Computed values

Q: What does hybrid DFT (HSE06) give for orthorhombic CuBSeS (I2_12_12_1) (1 + 1 superlattice)?
A: The formation energy is -0.34 eV atom⁻¹.

Task: estimate the MS0 result for rhombohedral perovskite KNbO3.
Answer: calculated band gap Eg 3.04 eV

Q: What does DFT (PBEsol) give for Sr3Ca3Zn2 (Pmmm) (1 + 1 superlattice)?
A: The volume is 35.4 A^3/atom.

Task: estimate the rev-vdW-DF2 result for IrTeF (P3m1) (remark: doubtful: two programs disagree under rev-vdW-DF2).
Answer: formation energy -0.62 eV atom⁻¹

Task: estimate the hybrid DFT (HSE06) result for Cd3MgS4 (R3m).
Answer: lattice parameter along the a axis 4.126 angstrom, unit-cell parameter c 40.39 angstrom, density 4.098 g/cm3, average nearest-neighbour interatomic distance 2.510 angstrom and mean S–neighbor distance (4 nearest neighbors) 2.526 angstrom

Task: estimate the WC result for MgYCuAsP (P3m1) (2 + 2 superlattice) (remark: doubtful: it includes the strain energy of another functional's geometry).
Answer: formation energy -0.89 eV atom⁻¹

Task: estimate the MACE-MPA-0 (machine-learned potential) result for monoclinic Ag2ZnCdInGa (Pm) (2 + 2 superlattice) (remark: doubtful: the cells may differ in a second way, such as a distortion that only some of them made, so their differences needn't come from the stated change).
Answer: volume 19.5 A^3/atom

Q: What does DFT (PBEsol) give for tetragonal SrLaAu4Sn4 (P4/nmm) (2 + 2 superlattice)?
A: The formation energy is -0.64 eV atom⁻¹.